Calculated properties

crystal; symmetry; method; remark; energy relative to the Pna21 structure [meV/atom]
fluorite-type SiO2; Fm-3m; BKS (force field); doubtful; 733.9